| compound | space group | functional | calculated onset–gap separation (E_onset − E_gap) [eV] | direct optical absorption onset E_onset at 10 μm⁻¹ [eV] | direct contribution to the absorption coefficient at 589 nm [per μm] | ideal solar cell efficiency for a 0.5 μm thick absorber with direct absorption only [%] |
|---|---|---|---|---|---|---|
| Na2InCrSe4 | P2/m | r2SCAN shifted to the HSE06 gap | 0.44 | 2.44 | 1.3 | 16.7 |